amorphous indium-gallium oxide (2:1 In:Ga), O atom (bonded to 3 In and 1 Ga; 3.54 Å from the defect) at interstitial H (charge +1; as a hydroxyl; nearest metals In at 2.3 Å, In at 2.6 Å, In at 2.7 Å, In at 2.7 Å and Ga at 3.0 Å) | LAK on r²SCAN geometries (remark: such values missed their lab check; a learned potential made the glass) | electric quadrupole coupling constant C_Q of the O-17 nucleus: 2.49 MHz
SiO2 on strained Si0.75Ge0.25(001) lattice-matched in plane to Si, Si dangling bond (backed by three Si) (charge 0; spin moment 1 μB; 0.8 Å into the Si0.75Ge0.25 from the interface; nearest its centre are Si at 0.0 Å, Si at 2.3 Å and Si at 2.3 Å) in a stack | PBEsol on HSE06 geometries (remark: atoms' shifts narrowly missed their lab check; one small model of the interface; the alloy is an ordered stand-in) | initial-state shift in the 1s binding energy of one oxygen atom caused by the defect centered 3.7 Å away: 0.02 eV | average initial-state Si 2p BE shift due to the defect for 2 atoms 3.8 Å from its center: 0.01 eV | average initial-state Si 2p BE shift due to the defect for 3 atoms 4.0 Å from its center: -0.01 eV | average initial-state Si 2p BE shift due to the defect for 2 atoms 4.1 Å from its center: 0.00 eV | initial-state shift in the 1s binding energy of one oxygen atom caused by the defect centered 4.1 Å away: -0.02 eV
conversion of surface-bound HCOOH to surface-bound COOH and one H adatom on Ru(10-15) with acac preadsorbed at an areal density of 1.8 nm⁻², 1.69 nm² cell, acac: acetylacetonate | harmonic transition-state theory on optB88-vdW//rev-vdW-DF2 (remark: the same calculation in rev-vdW-DF2 missed its lab check on clean surfaces' barriers; the saddle is mainly another motion than the bond's breaking) | log10 of the forward rate constant in s⁻¹ at 200 °C: 11.4 | log10 of the forward rate constant in s⁻¹ at 300 °C: 11.8 | log10 of the forward rate constant in s⁻¹ at 400 °C: 12.0 | log10(k_rev/s⁻¹) at 300 °C, per site at unit coverages: 4.9
Si2H6 decomposition (Si2H6* → 2 SiH3*) on Si-terminated tetragonal MoSi2(112) predosed with 16.9 F per nm², simulation cell of 1.24 nm² in the surface plane | RPBE//rev-vdW-DF2 (remark: the surface itself rearranges; the layer has a lower arrangement that the search missed; the layer rearranges into a higher form than its reference, and a lower one may exist; may include a further rebuilding of the surface; only an estimate, as no saddle converged; the reactant is unbound in this method, so this means little) | reaction barrier measured from the adsorbed reactant: 4.13 eV
amorphous indium-gallium oxide (1:5 In:Ga), Ga atom (bonded to 4 O; 3.71 Å from the defect) (the lower in coupling of 2 such) at interstitial H (charge +1; as a hydroxyl; nearest metals Ga at 2.5 Å, Ga at 2.6 Å, In at 2.8 Å, Ga at 2.8 Å and In at 2.9 Å) | HSE06 on r²SCAN geometries (remark: such values missed their lab check; a learned potential made the glass) | NQCC C_Q for Ga-71: -9.9 MHz
dissociation of adsorbed CH3CH2I into adsorbed C2H5 and I on Rh(111) at an EtCp precoverage of 1.9 nm⁻², simulation cell of 1.57 nm² in the surface plane | rev-vdW-DF2 (remark: this method missed its lab check on clean surfaces' barriers; any barrier to entering the layer is left out) | TS energy vs. gas-phase reactant: -0.76 eV
diffusion of the pair of substitutional Ag and a vacancy on Ru sites along the Σ5 (310)[001] symmetric tilt grain boundary in CsCl-type RuAl | PBEsol (remark: not checked against measurements; a path might leave an antisite behind) | migration barrier along [1-30]: 4.37 eV | minimum migration barrier over directions, relative to the bulk value: 0.63 eV | migration barrier in the easiest direction minus the bulk's, plus the segregation energy: -0.81 eV
Si0.5Ge0.5(100)-(2×1) with one H per dimer atom and 1.6 Cl per nm² substituted for H, recoil ejection of Cl from the surface, individual trajectory of chlorine recoiling perpendicularly outward from the very top of the slab, initial kinetic energy 4.993 eV, 1 Cl–Si bond to the surface, 0 K, 1.22 nm² cell | r²SCAN molecular dynamics | maximum force opposing ejection of the Cl atom: 2.52 eV/Å | upward displacement of the Cl atom at maximum force: 0.60 angstrom | polar emission angle as the Cl comes clear of the surface: 18 deg | in-plane kinetic energy of Cl on leaving the surface: 0.07 eV | kinetic energy in the slab upon escape of the chlorine atom: 0.35 eV | displacement of the most displaced slab atom as the chlorine atom clears the surface: 0.24 angstrom